Calculated properties

With r²SCAN on HSE06 geometries, we obtain for the silver–indium complex (Ag_Zn–In_Zn) in ZnO (zinc oxide) (charge +1, spin 1/2, about C1 symmetry, nucleus: Zn with 4 O at 1.96 to 1.99 Å, 3.06 Å from the atom with the most spin) a quadrupole coupling constant of ⁶⁷Zn of 6.93 MHz and a net unpaired spin inside the atomic Voronoi polyhedron of 0.007 electrons.